{"formula": "adsorbate-free Ru (0001) facet", "case": "surface Ru atom (bonded to 9 Ru, and to Br of the adsorbate; level with the adsorbate-free surface's top heavy atom; one of 3 alike) beside intact adsorbed SiBr4, coverage 0.99 × 10¹⁴ cm⁻²", "xc": "PBEsol ΔSCF on r2SCAN+rVV10 geometries", "remark": "its lab check passed, but had no case like this; at best metastable, as a reacted form is lower", "binding energy of the Ru 3d5/2 photoemission line (zero at the Fermi level, calibrated using one measured line) [eV]": 279.73, "XPS chemical shift of Ru 3d5/2 from the substrate component [eV]": -0.26}
{"formula": "H–Ge(100)(2×1) with one Ge–H bond per dimer atom", "case": "Ru atom (in HO3Ru; bonded to 3 O, and to 2 Ge of the surface) of reacted RuO4 (split into GeHO3Ru (with GeH from the slab, on Ge) and O (on Ge)), coverage 0.78 × 10¹⁴ cm⁻²", "xc": "r2SCAN ΔSCF on r2SCAN+rVV10 geometries", "remark": "its lab check passed, but had no case like this; its calibration, in a metal, may not carry over; other products may be lower; less sure, as electrons probably drifted into a level that the hole pulls down; less sure for a transition metal in a compound", "Ru 3d5/2 BE (vs. E_vac of the adsorbate-free surface, one-point calibration to experiment) [eV]": 286.90}